First-principles data

Task: estimate the DFT (r2SCAN) result for delafossite CuTaN2 (R-3m) (+1.2% biaxial strain in the (0001) plane).
Answer: strain energy 4.345 meV/atom and average of the two in-plane principal stresses (tension taken as positive) 4.807 GPa

Q: What does DFT (PBEsol) give for Al2 Hf1 O6 Sr1 (R32)?
A: The electron effective mass is 0.61 m_0.